{"compound": "MgCu3O4", "space_group": "P-43m", "system": "at 12 GPa", "method": "vdW-DF-cx", "remark": "doubtful", "volume [Å³ per atom]": 10.6}
{"compound": "Zn2SSe", "space_group": "P3m1", "system": "-1.6% biaxial strain in the (0001) plane", "method": "PBEsol", "volume [Å³ per atom]": 20.3}